Computed values

Compound & Symmetry & Case & Functional & Remark & Energy of formation [eV] \\
\hline
Al3In3P5Sb & Cm & neutral Al vacancy (next to 4 P), pure-element reservoirs, 36-atom supercell & DFT (r2SCAN) & doubtful & 4.97 \\
Mo3WSe7Te & Pm & neutral interstitial H, pure-element reservoirs, 24-atom supercell & rVV10 & - & 0.92 \\
Cu2ScLuO2Se2 & P4mm & neutral Cu vacancy, pure-element reservoirs, 32-atom supercell & PET-OMAD-S (machine-learned potential) & - & 0.09 \\
VHf6Sb2 & P31m & neutral Hf on the Sb site, pure-element reservoirs, 27-atom supercell & DFT (r2SCAN) & - & 3.08 \\
WZn2MgO6 & R3 & neutral Mg vacancy, pure-element reservoirs, 40-atom supercell & hybrid DFT (HSE06) & doubtful: it includes the strain energy of another functional's geometry & 9.60 \\
GaNi2Y & P6_3/mmc & neutral Ni on the Y site, pure-element reservoirs, 32-atom supercell & hybrid DFT (HSE06) & doubtful: it includes the strain energy of another functional's geometry & 3.72 \\
BaTi2Nb2O6 & P4/mmm & neutral Nb vacancy, 33-atom cell, from the pure elements & BEEF-vdW & doubtful: it includes the strain energy of another functional's geometry & 1.97 \\
InPd2Yb2 & P4/mbm & neutral Yb vacancy, pure-element reservoirs, 40-atom supercell & DFT (PBEsol) & - & 3.09 \\
In8P5Sb3 & Cm & neutral interstitial Li, pure-element reservoirs, 32-atom supercell & PET-MAD-S 1.6+D3(BJ) (machine-learned potential) & - & -0.63 \\
Zn4HgMgS6 & P3m1 & neutral Hg on the Zn site (site 1 of 4), pure-element reservoirs, 36-atom supercell & DFT (PBEsol) & - & 1.29 \\
TlSbO3 & R-3 & neutral Tl vacancy, 30-atom cell, from the pure elements & hybrid DFT (HSE06) & doubtful: it includes the strain energy of another functional's geometry & 3.19 \\
Ga2In2S3Se3 & R3 & neutral S vacancy, pure-element reservoirs, 40-atom supercell & hybrid DFT (HSE06) & doubtful: it includes the strain energy of another functional's geometry & 2.47 \\
SnGaZn2Pd4 & P4/mmm & neutral Pd vacancy, pure-element reservoirs, 32-atom supercell & hybrid DFT (HSE06) & doubtful: it includes the strain energy of another functional's geometry & 1.31 \\
Y3N2 & R-3m & neutral Y vacancy (3-fold site), supercell size: 35 atoms, chemical potential limit: N-rich & DFT (PBEsol) & - & 0.36 \\
Mn2AuC & P63/mmc & neutral N interstitial, 32-atom cell, from the pure elements & hybrid DFT (HSE06) & doubtful: it includes the strain energy of another functional's geometry & 3.52 \\
Ga3In3PAs5 & Pm & neutral As vacancy (site 2 of 5), pure-element reservoirs, 24-atom supercell & rev-vdW-DF2 & doubtful: it includes the strain energy of another functional's geometry & 2.51 \\
Pd6BaSb4 & P-6m2 & neutral Sb on the Pd site (11-fold site), pure-element reservoirs, 33-atom supercell & DFT (PBEsol) & - & 1.56 \\
Al2Zr6P & P-62m & neutral Zr vacancy (11-fold site), pure-element reservoirs, 27-atom supercell & TM & doubtful: it includes the strain energy of another functional's geometry & 3.56 \\
Ga7InP7As & Cm & neutral P on the Ga site (site 3 of 4), pure-element reservoirs, 32-atom supercell & hybrid DFT (HSE06) & doubtful: it includes the strain energy of another functional's geometry & 3.16 \\
AlIn2 & Fddd & neutral native Al interstitial, supercell size: 36 atoms, chemical potential limit: In-rich & DFT (r2SCAN) & doubtful & 0.07 \\
CsC2O2 & C2/m & neutral H interstitial, 40-atom cell, from the pure elements & DFT (r2SCAN) & - & 1.62 \\
Cu3RhMg4 & P4/mmm & neutral Mg on the Cu site (site 3 of 3), pure-element reservoirs, 32-atom supercell & vdW-DF2 & doubtful: it includes the strain energy of another functional's geometry & 1.11 \\
Y2CaTe3 & P-3m1 & neutral Te on the Ca site, pure-element reservoirs, 24-atom supercell & DFT (r2SCAN) & - & 2.69 \\
VTiN & P3m1 & neutral N vacancy, pure-element reservoirs, 27-atom supercell & SevenNet-0 (machine-learned potential) & - & 3.87 \\
Mo5NbTi2 & I4/mmm & neutral Nb on the Mo site (next to 8 Mo), pure-element reservoirs, 32-atom supercell & PET-OMat-S (machine-learned potential) & - & 0.08 \\
Al8Mn4Ca & Immm & neutral Al vacancy (12-fold site), pure-element reservoirs, 26-atom supercell & DFT (PBEsol) & doubtful: it relaxed to a cell whose proportions differ from the given one's by over 8% & 2.64 \\
ZnAu2Mg3 & P4/mmm & neutral Au vacancy, pure-element reservoirs, 24-atom supercell & DFT (PBEsol) & - & 1.35 \\
Al2Se3 & P3m1 & neutral Se vacancy (site 2 of 3), supercell size: 45 atoms, chemical potential limit: Se-rich & rVV10 & - & 3.34 \\
RhScLaSi2 & I-4m2 & neutral Rh vacancy, pure-element reservoirs, 25-atom supercell & hybrid DFT (HSE06) & doubtful: it includes the strain energy of another functional's geometry & 2.98 \\
Al7P2As5 & I-4m2 & neutral Al vacancy (site 1 of 4), 70-atom cell, from the pure elements & DFT (PBEsol) & - & 4.25 \\
Ga5Al3Sb8 & Cm & neutral Sb vacancy (site 7 of 8), 48-atom cell, from the pure elements & DFT (PBEsol) & doubtful & 2.67 \\
Al4InZn3Sr2 & P-4m2 & neutral Sr on the Al site (site 1 of 3), pure-element reservoirs, 30-atom supercell & DFT (PBEsol) & doubtful & 1.79 \\